Computed values

r2SCAN predicts that tetragonal (P42/nmc) HfO$_{2}$ doped with 6.25 at.% Ce (cation basis) (coherent with the (111) plane of the polar phase at 0% biaxial strain, in its own most stable orientation, one SQS supercell (Hf$_{30}$Ce$_{2}$O$_{64}$)) (remark: not checked against measurements) has a pseudocubic short-axis length of 5.080 angstrom, a middle pseudocubic lattice parameter of 5.085 angstrom and a longest edge of the pseudocubic cell of 5.226 angstrom.
PBEsol gives HfO$_{2}$ in the monoclinic P21/c phase with cation-site fractions of 12.5% Y and 6.25% Ce and a compensating O-site vacancy fraction of 3.12% (fully relaxed Hf$_{26}$Y$_{4}$Ce$_{2}$O$_{62}$ supercell, one special quasi-random structure) a pseudocubic short-axis length of 5.186 angstrom, a middle pseudocubic lattice parameter of 5.199 angstrom and a longest edge of the pseudocubic cell of 5.343 angstrom.